DFT results

## aqueous equilibrium [WO3(OH)]⁻ + Cl⁻ + H2O + H⁺ ⇌ [WO2Cl(OH)2(H2O)]⁻
ωB97M-V/SMD//B3LYP-D4 with no outer waters and a literature proton hydration energy results
remark: not checked against measurements, and ωB97M-V/SMD's mean absolute error on binding constants is 8.1 log units
base-10 logarithm of the equilibrium constant at 25 °C: 4.4
Δ_rG⦵(25 °C): -25.1 kJ mol⁻¹

## reaction [ReO₂F₃(HF)] + HF ⇌ [ReOF₅(H₂O)] in aqueous solution
DLPNO-CCSD(T)/CBS//B3LYP-D4 plus ωB97M-V/SMD solvation with no outer waters results
remark: not checked against measurements, and ωB97M-V/SMD's mean absolute error on binding constants is 8.1 log units
base-10 logarithm of the equilibrium constant at 25 °C: -20.1

## [TiF(OH)(H₂O)₄]^2+ + HF <=> [TiF₂(H₂O)₄]^2+ + H₂O (aqueous)
ωB97M-V/SMD//B3LYP-D4 with no outer waters results
remark: not checked against measurements, and ωB97M-V/SMD's mean absolute error on binding constants is 8.1 log units
base-10 logarithm of the equilibrium constant at 25 °C: 1.9
Δ_rG⦵(25 °C): -10.6 kJ mol⁻¹

## aqueous ligand substitution [MoO₂(C₂H₃O₂)(OH)(H₂O)₂] + C₂H₄O₂ → [MoO₂(C₂H₃O₂)(C₂H₄O₂)(OH)(H₂O)] + H₂O, ligand, in any protonation state: acetate
PBE0-D3(BJ)/SMD//B3LYP-D4 with no outer waters results
remark: not checked against measurements, and ωB97M-V/SMD's mean absolute error on binding constants is 8.1 log units
base-10 logarithm of the equilibrium constant at 25 °C: -1.7

## the aqueous equilibrium [Zr(OH)2(H2O)6]²⁺ + NO3⁻ + H⁺ ⇌ [Zr(NO3)(OH)(H2O)5]²⁺ + 2 H2O, ligand, in any protonation state: nitrate
LC-ωPBE-D3(BJ)/SMD//B3LYP-D4 with no outer waters and a literature proton hydration energy results
remark: not checked against measurements, and ωB97M-V/SMD's mean absolute error on binding constants is 8.1 log units
base-10 logarithm of the equilibrium constant at 25 °C: 4.6

## [TiO(OH)₄]2- + C₆H₆O₂ = [TiO(C₆H₄O₂)(OH)₂]2- + 2 H₂O (aqueous), ligand, in any protonation state: catecholate
ωB97M-V/SMD//B3LYP-D4 with no outer waters results
remark: not checked against measurements, and ωB97M-V/SMD's mean absolute error on binding constants is 8.1 log units
base-10 logarithm of the equilibrium constant at 25 °C: 12.1
Δ_rG⦵(25 °C): -69.1 kJ mol⁻¹

## ligand exchange [Hf(OH)₄(H₂O)₂] + C₁₀H₁₆N₂O₈ → [Hf(C₁₀H₁₂N₂O₈)(H₂O)₂] + 4 H₂O in water, ligand, in any protonation state: ethylenediaminetetraacetate
LC-ωPBE-D3(BJ)/SMD//B3LYP-D4 with no outer waters results
remark: not checked against measurements, and ωB97M-V/SMD's mean absolute error on binding constants is 8.1 log units
base-10 logarithm of the equilibrium constant at 25 °C: 38.1

## aqueous equilibrium [VOF(OH)2] + HF + H2O ⇌ [VOF2(OH)(H2O)2]
DLPNO-CCSD(T)/CBS//B3LYP-D4 plus ωB97M-V/SMD solvation with no outer waters results
remark: not checked against measurements, and ωB97M-V/SMD's mean absolute error on binding constants is 8.1 log units; a large T1 diagnostic
base-10 logarithm of the equilibrium constant at 25 °C: 2.7

## aqueous ligand substitution [Ti(C₂H₃O₂)(OH)₃(H₂O)] + C₂H₄O₂ → [TiO(C₂H₃O₂)₂(H₂O)₂] + H₂O, ligand, in any protonation state: acetate
ωB97M-V/SMD//B3LYP-D4 with no outer waters results
remark: not checked against measurements, and ωB97M-V/SMD's mean absolute error on binding constants is 8.1 log units
base-10 logarithm of the equilibrium constant at 25 °C: 1.7
Δ_rG⦵(25 °C): -9.8 kJ mol⁻¹

## aqueous ligand substitution [TaO(OH)₃(H₂O)₂] + CH₂O₂ → [Ta(CHO₂)(OH)₄(H₂O)] + H₂O, ligand, in any protonation state: formate
ωB97M-V/C-PCM//B3LYP-D4 with no outer waters results
remark: not checked against measurements, and ωB97M-V/SMD's mean absolute error on binding constants is 8.1 log units
base-10 logarithm of the equilibrium constant at 25 °C: 7.1

## ligand exchange [Ti(OH)₄(H₂O)₂] + C₆H₆O₂ → [Ti(C₆H₄O₂)(OH)₂(H₂O)₂] + 2 H₂O in water, ligand, in any protonation state: catecholate
PBE0-D3(BJ)/SMD//B3LYP-D4 with 12 explicit outer waters results
remark: not checked against measurements, and ωB97M-V/SMD's mean absolute error on binding constants is 1.8 log units
base-10 logarithm of the equilibrium constant at 25 °C: 8.6

## aqueous equilibrium [MoOF5]⁻ + HF ⇌ [MoF6(OH)]⁻
r2SCAN-D4/SMD//B3LYP-D4 with no outer waters results
remark: not checked against measurements, and ωB97M-V/SMD's mean absolute error on binding constants is 8.1 log units
base-10 logarithm of the equilibrium constant at 25 °C: -14.7

## reaction [ReO₃(OH)(H₂O)] + H₄SiO₄ ⇌ [ReO₃(H₃SiO₄)(H₂O)₂] in aqueous solution, ligand, in any protonation state: silicate
PBE0-D3(BJ)/SMD//B3LYP-D4 with no outer waters results
remark: not checked against measurements, and ωB97M-V/SMD's mean absolute error on binding constants is 8.1 log units
base-10 logarithm of the equilibrium constant at 25 °C: -3.2

## the aqueous equilibrium [TiOF3(OH)]²⁻ + HF ⇌ [TiOF4]²⁻ + H2O
PBE0-D3(BJ)/SMD//B3LYP-D4 with no outer waters results
remark: not checked against measurements, and ωB97M-V/SMD's mean absolute error on binding constants is 8.1 log units
base-10 logarithm of the equilibrium constant at 25 °C: 11.1

## reaction [Sn(OH)₄(H₂O)₂] + Cl⁻ + H⁺ ⇌ [SnCl(OH)₃(H₂O)₂] + H₂O in aqueous solution
LC-ωPBE-D3(BJ)/SMD//B3LYP-D4 with no outer waters and a literature proton hydration energy results
remark: not checked against measurements, and ωB97M-V/SMD's mean absolute error on binding constants is 8.1 log units
base-10 logarithm of the equilibrium constant at 25 °C: 12.9

## conversion of [SiO₂(OH)₂]²⁻ and C₂H₅NO₂ to [SiO(C₂H₃NO₂)(OH)₂]²⁻ and H₂O in the aqueous phase, ligand, in any protonation state: acetohydroxamate
r2SCAN-D4/SMD//B3LYP-D4 with 12 explicit outer waters results
remark: not checked against measurements, and ωB97M-V/SMD's mean absolute error on binding constants is 1.8 log units
base-10 logarithm of the equilibrium constant at 25 °C: -1.4